Calculated properties

[r²SCAN] orthorhombic H4Li2Pd in Cmce: change of the mean refractive index with pressure = 188.99 10⁻³ per GPa, largest stress-optic coefficient = 339.92 per TPa, largest acousto-optic figure of merit for longitudinal sound = 1367.92 10⁻¹⁵ s³/kg, largest Brillouin figure n⁷p²/ρv = 56292.4 10⁻⁹ m² s/kg
[r²SCAN] trigonal I3Rb2Tl in P-3m1: change of the mean refractive index with pressure = 49.51 10⁻³ per GPa, largest stress-optic coefficient = 73.96 per TPa, largest acousto-optic figure of merit for longitudinal sound = 162.6 10⁻¹⁵ s³/kg
[r2SCAN+rVV10] tetragonal Br4LaLi in I41/a: change of the mean refractive index with pressure = 17.40 10⁻³ per GPa, largest acousto-optic figure of merit for longitudinal sound = 19.56 10⁻¹⁵ s³/kg, largest Brillouin figure n⁷p²/ρv = 277 10⁻⁹ m² s/kg
[r2SCAN+rVV10] K3Cu3As2 in R-3m: change of the mean refractive index with pressure = 46.59 10⁻³ per GPa, largest stress-optic coefficient = 99.1 per TPa, largest acousto-optic figure of merit for longitudinal sound = 206.61 10⁻¹⁵ s³/kg, largest Brillouin figure n⁷p²/ρv = 1638.8 10⁻⁹ m² s/kg
[r2SCAN+rVV10] YSb2O4I in P4/mmm: change of the mean refractive index with pressure = 8.48 10⁻³ per GPa, largest stress-optic coefficient = 31.42 per TPa, largest acousto-optic figure of merit for longitudinal sound = 22.74 10⁻¹⁵ s³/kg, largest Brillouin figure n⁷p²/ρv = 908 10⁻⁹ m² s/kg
[r2SCAN+rVV10] rhombohedral ClF2Rb in R-3m: change of the mean refractive index with pressure = 17.15 10⁻³ per GPa, largest stress-optic coefficient = 8.47 per TPa, largest acousto-optic figure of merit for longitudinal sound = 9.10 10⁻¹⁵ s³/kg, largest Brillouin figure n⁷p²/ρv = 277.6 10⁻⁹ m² s/kg
[r2SCAN+rVV10] monoclinic MgSe4SiTl2 in Cm: change of the mean refractive index with pressure = 92.51 10⁻³ per GPa, largest stress-optic coefficient = 87.44 per TPa, largest acousto-optic figure of merit for longitudinal sound = 335.21 10⁻¹⁵ s³/kg, largest Brillouin figure n⁷p²/ρv = 3731 10⁻⁹ m² s/kg
[r2SCAN+rVV10] cubic Ca3Cl3Ir in Pm-3m: change of the mean refractive index with pressure = 10.65 10⁻³ per GPa, largest stress-optic coefficient = 10.3 per TPa, largest acousto-optic figure of merit for longitudinal sound = 9.08 10⁻¹⁵ s³/kg
[r2SCAN+rVV10] tetragonal CsInSe2 in I4/mcm: change of the mean refractive index with pressure = 38.79 10⁻³ per GPa, largest stress-optic coefficient = 46.9 per TPa, largest acousto-optic figure of merit for longitudinal sound = 76.54 10⁻¹⁵ s³/kg, largest Brillouin figure n⁷p²/ρv = 854 10⁻⁹ m² s/kg
[r2SCAN+rVV10] monoclinic BrClFRb in P21/m: change of the mean refractive index with pressure = 39.74 10⁻³ per GPa, largest stress-optic coefficient = 43.79 per TPa, largest acousto-optic figure of merit for longitudinal sound = 53.4 10⁻¹⁵ s³/kg, largest Brillouin figure n⁷p²/ρv = 1081.3 10⁻⁹ m² s/kg
[r2SCAN+rVV10] monoclinic Cl2Se3Tl2 in C2: change of the mean refractive index with pressure = 144.21 10⁻³ per GPa, largest stress-optic coefficient = 112.09 per TPa, largest acousto-optic figure of merit for longitudinal sound = 1109.9 10⁻¹⁵ s³/kg, largest Brillouin figure n⁷p²/ρv = 6178 10⁻⁹ m² s/kg
[r2SCAN+rVV10] monoclinic Cs2SSeTe in Cc: change of the mean refractive index with pressure = 129.97 10⁻³ per GPa, largest stress-optic coefficient = 164.54 per TPa, largest acousto-optic figure of merit for longitudinal sound = 1460.9 10⁻¹⁵ s³/kg, largest Brillouin figure n⁷p²/ρv = 9597.2 10⁻⁹ m² s/kg